Simulation summary

According to DFT-HSE06, a nitrogen-on-silicon antisite in β-silicon nitride (charge +2, spin 1/2, about Cs symmetry, nucleus: N with 2 Si at 1.72 Å, with the most spin) has an a_iso(¹⁴N) of 24.0 MHz, a ¹⁴N dipolar HFCC A_dip (A∥ = A_iso + 2A_dip) of 37.5 MHz, a ¹⁴N nuclear quadrupole coupling constant of 5.24 MHz, a quadrupole asymmetry parameter of 0.65, a site spin magnetisation (Voronoi-cell integration) of 0.788 electrons and an integrated s spin density inside the atomic PAW sphere of 0.018 electrons.